Q: What does DFT-r2SCAN give for a V_O–F complex near the m-HfO2(001)/a-SiO2 interface (2.5 Å into the monoclinic HfO2 from interface 1) (remark: one site in one model; not checked against measurements)?
A: The passivation reaction energy (negative if exothermic) exchanging atoms with F2 molecules (Fermi level at mid-gap of monoclinic HfO2) is -5.59 eV and the passivation reaction energy (negative if exothermic) from HF, releasing 1/2 H2 (Fermi level at mid-gap of monoclinic HfO2) is -2.77 eV.

Q: What does DFT-r2SCAN give for an O-vacancy–F complex near the SiO2/Si0.75Ge0.25(001) interface (Si0.75Ge0.25 strained to Si) (0.4 Å into the amorphous SiO2 from interface 1) (remark: one site in one model; its depth differs with its charge; not checked against measurements)?
A: The E_pass (vs. F2 molecules, EF at Si0.75Ge0.25 midgap, exothermic if negative) is -3.47 eV and the HF-based passivation reaction energy with 1/2 H2 by-product (negative if exothermic), Fermi energy at mid-gap of Si0.75Ge0.25 is -0.66 eV.

Q: What does HSE06+D3(BJ) give for an O-vacancy–F complex near the interface of non-crystalline Al2O3 on SnO(001) (2.7 Å into the SnO from interface 1) (remark: one site in one model; includes a wider rearrangement of the stack; a lower state of another sort isn't counted; not checked against measurements)?
A: The E_pass (vs. F2 molecules, EF at SnO midgap, exothermic if negative) is -2.78 eV and the HF-based passivation reaction energy with 1/2 H2 by-product (negative if exothermic), Fermi energy at mid-gap of SnO is 0.12 eV.

Task: estimate the DFT-HSE06 result for Al on Ga's site with added F near the interface of amorphous HfO2 on amorphous InGaZnO4 (6.4 Å into the amorphous InGaZnO4 from interface 1) (remark: one site in one model; not checked against measurements).
Answer: passivation energy with respect to molecular F2 for EF at midgap of amorphous InGaZnO4 (exothermic < 0) -1.49 eV and passivation reaction energy at the midgap Fermi level of amorphous InGaZnO4, HF consumed and 1/2 H2 formed (negative if exothermic) 1.41 eV